formula, functional, remark, electron barrier [eV], hole barrier [eV]
P-3m1 SiTe2 (0001) on a Fm-3m Li2Se (111) substrate, r²SCAN+rVV10 with HSE06 band edges, this method failed a lab check: a barrier's change between two metals on one substrate, 3.37, 0.302
1L-GaSe in contact with VSe2, r²SCAN+rVV10 with HSE06 band edges, "this method failed a lab check: a barrier's change between two contacts, against spectra", 1.74, 1.25